At the r2SCAN meta-GGA level, MnPd6As (space group P4/mmm, #123) shows a mean Bader atomic volume of manganese of 10.9 Å3, a mean Bader atomic volume of palladium of 15.6 Å3 and a mean Bader atomic volume of arsenic of 15.1 Å3.